Q: What does r2SCAN+rVV10//rev-vdW-DF2 give for the elementary step Al(CH3)F* + * → Al(CH3)* + F* on Rh(100) (remark: the same calculation in rev-vdW-DF2 missed its lab check)?
A: The activation barrier from the adsorbed reactant is 1.17 eV.

Task: estimate the PBEsol on HSE06 geometries result for the scandium-vacancy pair (Sc_Al–V_Al) in AlN (charge -2, spin 1/2, about C1 symmetry, nucleus: Al with 4 N at 1.86 to 1.89 Å, 1.89 Å from the atom with the most spin) (remark: the isotropic part lacks core polarization).
Answer: isotropic ²⁷Al hyperfine coupling a -18.6 MHz and axial ²⁷Al hyperfine coupling b (A∥ = a + 2b) 1.00 MHz

Q: What does DD-PBE0 on HSE06 geometries give for the magnesium-yttrium pair (Mg_Al–Y_Al) in alpha-Al2O3 (space group R-3c) (charge +1, spin 1, about C1 symmetry, nucleus: Al with 6 O at 1.83 to 2.01 Å, 1.88 Å from the atom with the most spin) (remark: the isotropic part lacks core polarization)?
A: The isotropic ²⁷Al hyperfine coupling a is -13.3 MHz and the axial ²⁷Al hyperfine coupling b (A∥ = a + 2b) is 0.61 MHz.

Task: estimate the DD-PBE0 on HSE06 geometries result for the tantalum-yttrium pair (Ta_Zr–Y_Zr) in monoclinic O2Zr (charge -1, spin 1/2, about C1 symmetry, nucleus: Zr with 7 O at 2.05 to 2.28 Å, 3.43 Å from the atom with the most spin) (remark: hardly checked against measurements for such a metal; the isotropic part is numerically unsure by about 3 MHz; the isotropic part lacks core polarization).
Answer: isotropic ⁹¹Zr hyperfine coupling a -12.3 MHz

Q: What does r2SCAN give for the recoil ejection of Mo from the surface of initially bare Mo(100), then modified (added N: 5.1 per nm²) (kick along the outward normal to the Mo atom, which has 9 Mo-Mo and 2 Mo-N bonds to the surface and lies 0.44 Å below the highest atom, 0.79 nm² cell at 0 K)?
A: The mean length of its Mo-Mo bonds to the surface (before the kick) is 2.96 Å, the mean length of its Mo-N bonds to the surface (before the kick) is 2.26 Å, the Bader charge of the kicked Mo (before the kick) is 0.45 e, the mean Bader charge of the Mo bonded to it (before the kick) is 0.29 e and the mean Bader charge of the N bonded to it (before the kick) is -1.36 e.

Task: estimate the ωB97M-V//r2SCAN+rVV10 result for the ligand transfer F* + TiCl4 → Cl* + TiFCl3, which hands Cl to a top Ga atom (originally bonded to 3 F and 2 O) on fluorinated β-Ga2O3(010), with 11.6 F per nm² (1.37 nm² cell) (remark: r2SCAN+rVV10 missed its lab check on barriers; a higher saddle may lie on the way; a lower path may exist; a more strongly bound state lies off this path; the saddle may be that of another motion; the surface is metastable, as it has a lower form).
Answer: overall barrier (largest rise from any state to a later one, desorption included) 1.27 eV

Q: What does r2SCAN+rVV10 give for SiH2(NEt2)2 adsorbed on W(110), with half a layer of O in threefold hollows (2×1) (coverage 0.59 per nm², reacted: split into SiC8H21N2 (on W) and H (on W), 1 Si-H bond opened) (remark: not checked against measurements; other products may be lower)?
A: The reactive adsorption energy from the gas (negative if exothermic) is -2.27 eV.

Task: estimate the rev-vdW-DF2 result for the band of the O-H stretch of hydrogen-bonded OH bonded to Si (one mode per cell) at the reacting site after the step Zr-O-H* + Hf(NMe2)4 → Zr-O-Hf(NMe2)3* + HNMe2 (earlier: ZrCl4 binds at O-H and loses Cl as HCl, then H2O replaces the grafted group's Cl with OH, releasing HCl (three times)) on α-cristobalite SiO2(101) with 4.9 single silanols per nm² (1.6 nm² cell) (remark: such values missed their lab check in r2SCAN+rVV10; the product may have lower forms).
Answer: harmonic wavenumber 1905 cm-1